Calculated properties

At the DFT-PBEsol level, NiNb2O6 in C2/m shows a bulk modulus of 118 GPa.
According to PET-MAD-S 1.6 (machine-learned potential), MgGa2GeN4 in I-42m has a bulk modulus of 175 GPa.
According to DFT-PBEsol, CoNiB2 in Pmn21 has a bulk modulus of 304 GPa.
At the DFT-r2SCAN level, IrRh in P-6m2 shows a bulk modulus of 330 GPa.
According to PET-MAD-S 1.6 (machine-learned potential), Ga2AsBi in I-42d has a bulk modulus of 51 GPa.
At the DFT-PBEsol level, Rb2AuBr in R-3m shows a bulk modulus of 12 GPa.
At the DFT-PBEsol level, Ba3P2Se8 in R-3m shows a bulk modulus of 38 GPa.
According to MACE-MPA-0+D3(BJ) (machine-learned potential), AgAlSnTe4 in I-4 has a bulk modulus of 31 GPa.
At the DFT-HSE06 level, La3SbBi2 in P-3m1 shows a bulk modulus of 53 GPa.
At the DFT-PBEsol level, Zr3ZnPtNiAl3 in P-6 shows a bulk modulus of 143 GPa.
According to DFT-r2SCAN, In2At3 in I41/amd has a bulk modulus of 18 GPa.
At the rigid-ion Morse (force field) level, CaMgTi2O6 in R3 shows a bulk modulus of 149 GPa.
At the rev-vdW-DF2 level, Pt3S4Se2 in P3m1 shows a bulk modulus of 54 GPa.
According to DFT-PBEsol, CsKTiF6 in P312 has a bulk modulus of 17 GPa.
According to PET-OMat-S (machine-learned potential), TiSnS4 in I-4 has a bulk modulus of 10 GPa.
According to PET-OMat-S (machine-learned potential), AgCuGa in Cc has a bulk modulus of 91 GPa.
According to PET-OMat-S (machine-learned potential), MgMoNi2C in P4/mmm has a bulk modulus of 179 GPa.
At the Stillinger-Weber (force field) level, Hg3SSeTe in Imm2 shows a bulk modulus of 51 GPa.
At the DFT-r2SCAN level, TaMoW2 in Fm-3m shows a bulk modulus of 279 GPa.
According to DFT-PBEsol, Ir3CuAl4 in P4/mmm has a bulk modulus of 216 GPa.
At the DFT-r2SCAN level, Ga3AlAs2Sb2 in P3m1 shows a bulk modulus of 61 GPa.
According to DFT-PBEsol, LaZrB4 in P6/mmm has a bulk modulus of 182 GPa.
At the SevenNet-l3i5 (machine-learned potential) level, LaPdAs in I41md shows a bulk modulus of 90 GPa.
According to PET-OMAD-S (machine-learned potential), In3Al2N2P3 in R3m has a bulk modulus of 89 GPa.
At the DFT-HSE06 level, Pb3InO in Pm-3m shows a bulk modulus of 58 GPa.
According to PET-OMat-S (machine-learned potential), ZrNiCuZn in F-43m has a bulk modulus of 133 GPa.
According to PET-OMAD-S (machine-learned potential), Sc3RhIn3Si2 in P-62m has a bulk modulus of 99 GPa.
At the MACE-MPA-0 (machine-learned potential) level, SnPb2SiO8 in P2/m shows a bulk modulus of 165 GPa.
At the DFT-PBEsol level, AgSbSe in C2/m shows a bulk modulus of 42 GPa.
According to vdW-DF3-opt1, Sc2PbHfO6 in R3 has a bulk modulus of 153 GPa.
At the DFT-PBEsol level, Be2Mg2Se3S in Cm shows a bulk modulus of 64 GPa.
At the PET-OMat-S (machine-learned potential) level, Co2NbSi3 in P-4m2 shows a bulk modulus of 167 GPa.